Calculated properties

* Ba-Mg-In compound Ba4MgIn3 in No. 123: r2SCAN total magnetic moment per atom 0.0 Bohr magnetons per atom